Simulation summary

[r2SCAN] Os3RuSe4Te4 (C2/m) (remark: doubtful: the gap is so narrow that the bands may be crossed or inverted): theoretical energy gap = 0.02 eV